Simulation summary

Crystal; System; Theory; Remark; Result
(0001) face of ruthenium with 25% of its hcp hollows filled by oxygen in a 2×2 superstructure; N atom (bonded to H and 2 C) of intact adsorbed imidazole, θ = 0.99 nm⁻²; PBEsol ΔSCF on r²SCAN+rVV10 geometries; "not checked against measurements; the hole is probably overscreened in this small cell"; core-level N 1s binding-energy shift (relative to N bonded to H and 2 C in gaseous imidazole, after adding the adsorbate-free surface's work function) -0.24 eV
zinc-blende Al0.67Sc0.33N co-doped with 4.17% Ti on the cation sublattice and 4.17% C on the anion sublattice; σ = 0, single SQS configuration, Al30Sc16Ti2C2N46; HSE06 on r²SCAN+rVV10 geometries; this method missed its lab check; calculated bandgap (counting any defect levels) 3.37 eV